r²SCAN run on B4 La1 Lu1 Rh5 in Fmm2, no. 42 finished: cell volume per atom = 14 A^3/atom
rigid-ion Morse (force field) run on TiSnSi2O8 in Pmmm finished: cell volume per atom = 10 A^3/atom